* A15 GaV3, under an applied pressure of 4 GPa: GGA-PBEsol N(E_F) 2.057 states/eV per atom